Simulation summary

Crystal & Case & Functional & Remark & ΔE_B(O 1s, initial state) with respect to the pristine-film O average [eV] & Initial-state O 1s core-level shift (CLS) from the same atom's binding energy in the pristine structure [eV] \\
\hline
amorphous InGaZnO4 of low density (4.75 g/cm³) & O atom (bonded to 1 In and 2 Ga; 2.64 Å from the defect) at an O vacancy holding one H (charge -1; as H on metal; the missing O was bonded to 2 In and 1 Ga; nearest metals Ga at 1.6 Å, In at 2.3 Å, Ga at 3.3 Å, In at 3.6 Å and In at 3.7 Å) & r²SCAN & not checked against measurements; a learned potential made the glass; metals trap two of the electrons, and in HSE06 such forms are almost never as stable as charge +1; without the cell's charged background, about 0.2 eV higher per unit of positive charge; with the core hole its sign may differ & -0.18 & -0.12 \\